DFT results

crystal & space group & case & functional & remark & magnetization M [μ_B/atom] \\
\hline
Ti2VW & Fm-3m & - & hybrid DFT (HSE06) & - & 0.86 \\
FeRh$_{2}$In & R-3m & - & WC & not the ground state & 0.00 \\
Mn$_{4}$Pd$_{4}$BiSb$_{3}$ & P-43m & - & DFT (r2SCAN) & - & 1.40 \\
L10 MnPd & - & (001)-plane biaxial strain: +1% & DFT (PBEsol) & - & 0.00 \\
HfVSe3Te & P3m1 & - & r2SCAN+D3(BJ) & - & 0.20 \\
Sr2FeO3 & Immm & - & hybrid DFT (HSE06) & - & 0.67 \\
Cu3Au-type NiPt$_{3}$ & - & - & r2SCAN+SOC & doubtful & 0.42 \\
NbMo2CrO6 & R3 & on the lattice of VMo2CrO6 & r2SCAN+rVV10 & doubtful & 0.10 \\